Calculated properties

| compound | symmetry | case | theory | theoretical largest E_g near the Fermi energy [eV] | theoretical energy gap between occupied and unoccupied states [eV] |
|---|---|---|---|---|---|
| rhombohedral Na2PbMnCl6 | R3, No. 146 | neutral Mn antisite on the Cl site (site 2 of 2), 30-site supercell | MGGAC | 1.170 | 1.119 |